{"formula": "*CH3OH → *CH3O + *H on the Al/Co-terminated CoAl(110) facet", "xc": "r2SCAN+rVV10//rev-vdW-DF2", "remark": "the same calculation in rev-vdW-DF2 missed its lab check; the slab's lower magnetic state isn't used", "energy barrier for the surface reaction from the adsorbed initial state [eV]": 0.38, "energy of the activated complex relative to the reactant in the gas phase [eV]": -0.27}
{"formula": "single yttrium atom adsorbed on the silicon-terminated (110) face of YSi in the CrB structure", "case": "unreconstructed surface, lowest-energy termination", "xc": "PBEsol", "remark": "not checked against measurements; uses lower magnetic states in which it wasn't relaxed; this ideal face wouldn't be stable in equilibrium", "effective formation energy at 300 °C relative to the stoichiometric bulk crystal [eV]": 0.14}
{"formula": "an N vacancy near the interface of Si3N4 on Si(001)", "case": "2.4 Å into the amorphous Si3N4 from interface 1, at a site bonded to 3 Si", "xc": "HISS", "remark": "one site in one model; a metastable level in HSE06; the same calculation in HSE06 missed its lab check", "(0/-1) charge transition level above the Si VBM [eV]": 0.48}
{"formula": "ordered Mg0.5Zn0.5Ag", "sg": "Fm-3m", "case": "geometry optimized at the r²SCAN level", "xc": "r2SCAN", "⟨v_F⟩ [×10⁵ m/s]": 14.4}
{"formula": "the gas-phase protolysis CoCp(CO)2 + HI → CoI(CO)2 + CpH", "xc": "ωB97M-V//ωB97X-D3(BJ)", "remark": "this method missed its lab check on transition metals' reaction enthalpies", "ΔH of reaction at 298 K [kJ/mol]": 3.2, "ΔG_rxn (100 °C, 1 bar) [kJ/mol]": -18.6, "ΔG_rxn (200 °C, 1 bar) [kJ/mol]": -24.1, "ΔG_rxn (300 °C, 1 bar) [kJ/mol]": -29.5, "ΔG_rxn (400 °C, 1 bar) [kJ/mol]": -34.7}
{"formula": "SiPh(OMe)3 adsorbed on amorphous SiO2 with 4.1 OH per nm²", "case": "coverage 0.69 per nm², intact", "xc": "r2SCAN+rVV10", "remark": "one small patch, and a learned potential made the glass; the surface is metastable, as it has a lower form", "adsorbate net charge from Bader analysis [e]": 0.09, "adsorbate-induced shift of the vacuum level [eV]": -0.39}
{"formula": "adsorbate-free Rh(111)", "case": "Si atom (bonded to 3 C and Cl) of intact adsorbed SiMe3Cl, adsorbate coverage of 1.01 per nm²", "xc": "RPBE ΔSCF on r2SCAN+rVV10 geometries", "remark": "its lab check passed, but had no case like this; at best metastable, as a reacted form is lower", "Si 2p3/2 core-level binding energy (CLBE, Fermi-level reference, aligned to one measured peak) [eV]": 101.12}
{"formula": "P21/c monoclinic phase of ZrO2 with Nd dopants at 6.25% of cation sites and charge-neutralizing O vacancies at 1.56% of sites", "case": "fully relaxed Zr30Nd2O63 supercell, one special quasi-random structure", "xc": "r2SCAN+rVV10", "remark": "not checked against measurements", "relative energy with respect to the ferroelectric Pca2_1 phase [meV per formula unit]": -13.6}
{"formula": "WC-type NbN", "xc": "r2SCAN + Boltzmann transport with electron-phonon scattering", "remark": "this method missed its lab check", "phonon-limited electrical resistivity along a at 295 K [uOhm cm]": 36.7, "c-axis phonon-limited resistivity at 295 K [uOhm cm]": 51.4, "phonon-limited ρ (295 K, from direction-averaged σ) [uOhm cm]": 40.6, "electron mean free path λ at 295 K, from the ρλ product and the phonon-limited resistivity [nm]": 21.8}
{"formula": "rutile-type TiO2–SnO2 superlattice with (101) interfaces", "case": "m = 2 and n = 1 cation layers, stress σ = 0, SG P21/c, parent rutile basis", "xc": "r2SCAN+rVV10", "remark": "not checked against measurements; the rutile cell can't hold a distortion that may lower it", "a-axis length [angstrom]": 4.645, "lattice parameter b [angstrom]": 4.654, "c [angstrom]": 3.048, "V per formula unit [Å3]": 32.95, "max. cell-angle deviation from 90° [degrees]": 0.1}
{"formula": "amorphous InGaZnO4", "case": "In atom (neighbours O at 2.12, 2.15, 2.24 and 2.44 Å; nearest metal Ga at 2.96 Å; 2.63 Å from the defect) with the most spin in its sphere at an O vacancy holding one H (charge 0; as H on metal; the missing O was bonded to 1 Ga and 2 Zn; nearest metals Ga at 1.7 Å, Zn at 2.1 Å, In at 2.6 Å, Zn at 3.0 Å and Zn at 3.4 Å)", "xc": "r2SCAN", "remark": "a learned potential made the glass; this form is never the stable one in HSE06", "atomic s spin population ρ_s in the PAW sphere [electrons]": 0.235, "on-site p spin magnetisation within the PAW radius [electrons]": 0.073, "d-orbital spin population in the atom's PAW sphere [electrons]": -0.004}
{"formula": "PdAl", "sg": "P213", "case": "site-exchange disorder, long-range order parameter S = 0.75, with 1 fully ordered and 0 fully disordered", "xc": "PBEsol", "DOS at E_F [states/(eV atom)]": 0.30, "ΔE per atom with respect to the ideal crystal [eV atom⁻¹]": 0.175}
{"formula": "wurtzite GaN", "sg": "P63mc", "case": "complex formed by interstitial F and interstitial H, charge +1, spin 1/2, about C1 symmetry, nucleus: N with 4 Ga at 1.93 to 1.96 Å, 2.56 Å from the atom with the most spin", "xc": "r2SCAN on HSE06 geometries", "remark": "a lower, rearranged state exists", "¹⁴N NQCC [MHz]": 0.56, "atomic spin population (Voronoi partitioning) [electrons]": 0.079}
{"formula": "a shorted capacitor of polar (Pca21) HfO2 (111) between Ru(0001) electrodes", "case": "6 cation planes thick, hcp Ru strained to fit the film, abrupt single-domain model, polarization counted from cubic fluorite", "xc": "TASK on r2SCAN+rVV10 geometries", "remark": "the same calculation in r2SCAN+rVV10 missed its lab check; includes any change in the interface's bonding", "Φ_n(P away from electrode) − Φ_n(P toward electrode) [eV]": -0.22}
{"formula": "amorphous Ga2O3", "case": "O atom (bonded to 3 Ga; 2.57 Å from the defect) at an O vacancy holding one H (charge +1; as H on metal; the missing O was bonded to 3 Ga; nearest metals Ga at 1.8 Å, Ga at 1.9 Å, Ga at 2.4 Å, Ga at 3.3 Å and Ga at 3.6 Å)", "xc": "r2SCAN", "remark": "such values missed their lab check; a learned potential made the glass", "¹⁷O quadrupolar coupling constant C_Q [MHz]": 4.43, "quadrupole asymmetry parameter η": 0.09}
{"formula": "atomic F on the Ni/Si-terminated NiSi(111) surface", "case": "axes b < a < c, 1.3 F atoms/nm², most stable site", "xc": "RPBE on rescaled rev-vdW-DF2 geometries", "remark": "the same calculation in rev-vdW-DF2 missed its lab check on pure metals", "adsorption energy (F taken from gaseous HF minus ½ H2, negative if exothermic) [eV]": -1.60}
{"formula": "CO adsorbed on aminated monoclinic HfO2(001), with 3.8 bridging NH2 and 3.8 bridging OH per nm²", "case": "coverage 0.95 per nm², intact", "xc": "ωB97M-V//r2SCAN+rVV10", "remark": "not checked against measurements; the surface is metastable, as it has a lower form", "adsorption energy (negative if bound) [eV]": -0.34}
{"formula": "hexagonal BN", "case": "antisite B on the N sublattice, at the measured lattice, charge -2, atom: B with 4 B at 1.59 to 1.87 Å, part of the defect", "xc": "HSE06 ΔSCF on r2SCAN geometries", "remark": "such values missed their lab check, which had only other elements", "ΔE_B(B 1s) relative to the perfect crystal [eV]": -8.86}
{"formula": "rhodium interstitial in amorphous TiN", "case": "relaxation started from the biggest holes in the network, averaged over sites", "xc": "RPBE on r2SCAN geometries", "remark": "the same calculation in r2SCAN missed its lab check; a learned potential made the glass; single hops understate the barrier to diffusion", "smallest single-jump activation barrier [eV]": 1.58, "insertion energy at the transition state of the easiest hop, with respect to bulk Rh [eV]": 2.19}
{"formula": "MoCl5 on an otherwise clean Mo(110) surface", "case": "molecular adsorption, coverage 0.89 nm⁻²", "xc": "vdW-DF2", "remark": "at best metastable, as a reacted form is lower in r2SCAN+rVV10", "shortest adsorbate Mo–surface Mo bond length [angstrom]": 2.63}
{"formula": "on Cu(111), the step SiH3OC(CH3)(CHC(CH3)(O))(a) → acac(a) + SiH3(a)", "case": "acac: acetylacetonate", "xc": "rev-vdW-DF2", "remark": "this method missed its lab check; a lower, chelated state may have been missed; it probably has a faster way to split", "energy barrier for the surface reaction from the adsorbed initial state [eV]": 0.52}
{"formula": "ZrSb2", "sg": "Pnnm", "case": "r2SCAN-optimized geometry with lattice parameters c < a < b", "xc": "PBEsol", "ρ₀λ product along a (constant mean free path approximation) [×10⁻¹⁶ Ω m²]": 127, "product of bulk resistivity and electron mean free path for current along b, with constant mean free path [×10⁻¹⁶ Ω m²]": 50.7, "c-axis ρ₀λ figure of merit in the constant-mean-free-path approximation [×10⁻¹⁶ Ω m²]": 75.2, "ρλ (constant λ, from direction-averaged σ) [×10⁻¹⁶ Ω m²]": 73.4}
{"formula": "bare wurtzite ZnO(10-10)", "case": "etch step CHF3(g) → CHF2 (on 1 O) + F (on 2 Zn) (CHF3 breaking its C-F bond), 1.34 nm² cell", "xc": "transition-state theory on rev-vdW-DF2//r2SCAN+rVV10", "remark": "not checked against measurements; a lower path may exist", "log₁₀[r(1 Torr, 25 °C)/s⁻¹] for reaction from the gas phase (r per free site)": -24.0, "log₁₀[r(1 Torr, 250 °C)/s⁻¹] for reaction from the gas phase (r per free site)": -12.8, "log₁₀[r(1 Torr, 600 °C)/s⁻¹] for reaction from the gas phase (r per free site)": -6.6, "log10 of the rate constant in s⁻¹ for reaction from the adsorbed state at 25 °C": -19.8, "log10 of the rate constant in s⁻¹ for reaction from the adsorbed state at 250 °C": -5.9, "log10 of the rate constant in s⁻¹ for reaction from the adsorbed state at 600 °C": 1.5}
{"formula": "Si_2O≡Si• defect near the interface of the Al-doped HfO2/SiO2/Si(001) stack", "case": "interface 1 (SiO2 on the upper Si(001) face), 0.6 Å into the Si", "xc": "HISS", "remark": "one site in one model; one charge is only metastable; the same calculation in HSE06 failed its lab check", "(0/-1) charge transition level above the Si VBM [eV]": 1.56}
{"formula": "NH3* + Br* → NH2* + HBr* on the Mo/N-terminated β-Mo2N(001) surface", "xc": "rev-vdW-DF2", "remark": "not checked against measurements; the program warned about an electronic state", "reaction energy E_rxn, non-interacting separate adsorbates [eV]": 1.96}
{"formula": "the reaction CH2CO* → CH2C* + O* on Pt(111)", "xc": "r2SCAN+rVV10//rev-vdW-DF2", "remark": "the same calculation in rev-vdW-DF2 missed its lab check", "energy barrier for the surface reaction from the adsorbed initial state [eV]": 2.13, "energy of the activated complex relative to the reactant in the gas phase [eV]": 0.02}
{"formula": "a shorted capacitor of polar (Pca21) Hf0.5Zr0.5O2 (001) between Zr(0001) electrodes", "case": "8 cation planes thick, ordered alloy, hcp Zr strained to fit the film, abrupt single-domain model, polarization counted from cubic fluorite", "xc": "r2SCAN+rVV10", "remark": "the same calculation in HSE06 missed its lab check; the electrode is strained by up to 6.6%; an electrode reconstructed", "electron Schottky barrier height with polarization pointing away from the interface [eV]": 0.89, "electron injection barrier at the electrode to which the polarization points [eV]": 1.34, "hole barrier height for polarization directed away from the interface [eV]": 3.71, "p-type Schottky barrier with polarisation pointing towards the interface [eV]": 3.27}
{"formula": "solid Al(C4H11N)(Me)Cl2 (C4H11N has SMILES CC(C)(C)N)", "case": "molecular crystal, P212121, Z = 4 (primitive cell)", "xc": "rev-vdW-DF2", "remark": "this method missed its lab check on differences between like compounds", "ΔE_ZPE (gas minus crystal) [kJ/mol]": -3.3}
{"formula": "zinc-blende-type AlN alloyed with Lu at a cation fraction of 25%", "case": "fully relaxed Al36Lu12N48 supercell, one special quasi-random structure", "xc": "r2SCAN", "remark": "not checked against measurements", "cell length a [angstrom]": 4.553}
{"formula": "dissociation of adsorbed CH3CH into CH2CH* and H* on Si-terminated Mo5Si3(110)", "xc": "optB88-vdW//rev-vdW-DF2", "remark": "the same calculation in rev-vdW-DF2 missed its lab check", "energy barrier for the surface reaction from the adsorbed initial state [eV]": 0.97}
{"formula": "interstitial O in a non-crystalline In-Ga-Zn mixed oxide (In:Ga:Zn = 1:1:2 by moles of metal)", "case": "at a site where it rests at charge 0 as a peroxide ion, with O bonded to Ga at 1.90 Å, In at 2.47 Å, and O bonded to Ga at 1.89 Å, Zn at 2.03 Å, Fermi level at the conduction band minimum, against ½O2", "xc": "HSE06 (relaxed in HSE06)", "remark": "a learned potential made the glass; not checked against measurements, and a related check on crystals missed; one site in one model", "E_f (q = 0) [eV]": 0.95}
{"formula": "non-crystalline In–Ga–Zn oxide with [In]:[Ga]:[Zn] = 3:1:1", "case": "21 O atoms (those within 4 Å of the defect) at an O vacancy holding one H (charge -1; as H on metal; the missing O was bonded to 2 In and 2 Zn; nearest metals Ga at 1.6 Å, In at 1.6 Å, Zn at 2.1 Å, Ga at 3.2 Å and Zn at 3.4 Å)", "xc": "r2SCAN", "remark": "not checked against measurements; a learned potential made the glass; it may ionize in a larger cell; metals trap two of the electrons, and in HSE06 such forms are almost never as stable as charge +1; without the cell's charged background, about 0.2 eV higher per unit of positive charge", "mean initial-state ΔE_B(O 1s) relative to the same atoms with no defect [eV]": -0.18}